Calculated properties

| Formula | Symmetry | Case | Method | Remark | Magnetic moment per atom [μB/atom] | lab value |
|---|---|---|---|---|---|---|
| gadolinium oxide (Gd2O3) | P-4m2 | - | HSE06 | - | 2.8 | - |
| Mn3FePb2F12 | C2 | - | rev-vdW-DF2+U | - | 1.1 | - |
| Ce-Zn-Cd compound CeZnCd | P-62m | - | rMS-RPBEl | doubtful | 0.3 | - |
| VW2S5Te | P3m1 | - | r2SCAN | - | 0.1 | - |
| GdAu2Li | Fm-3m | - | LDA+U | - | 1.9 | - |
| Fe-Pt-Pd-Ni compound Fe5Pt2PdNi2 | P4/mmm | (100) in-plane biaxial strain of +2.4%, no out-of-plane cell relaxation | r2SCAN | - | 1.8 | - |
| CuBa2B2O6 | R-3m | - | PBEsol | - | 0.1 | - |
| Al2Co3 | R-3m | - | r2SCAN | - | 0.8 | - |
| Cs2ReF6 | P-3m1 | +1.5% biaxial strain in the (0001) plane | OFR2 | - | 0.3 | - |
| Co-Ni-Pt-Al compound Co2Ni3Pt3Al4 | Pm | under 15 GPa | r2SCAN | - | 0.3 | - |
| OsS2Br12 | C2/m | - | MS0 | - | 0.1 | - |
| C6H14Cl4CoP2 | P2_1/c | - | r2SCAN+D3(BJ) | - | 0.1 | - |
| Mn3Ge | Pm-3m | spins up-up-down | r2SCAN | - | 0.4 | Mn3Ge (D0_22, I4/mmm): saturation moment per atom 0.23 μB (298 K, composition Mn3.4Ge) |
| Mo-Ni-Ag compound MoNi3Ag4 | R3m | - | PBEsol | - | 0.1 | - |
| calcium hafnium manganese oxide (Ca3HfMn2O9) | P-3m1 | - | PBEsol | - | 0.0 | - |
| Mn2STe | Pmc2_1 | cell parameters taken from Mg2STe | PBEsol | - | 2.5 | - |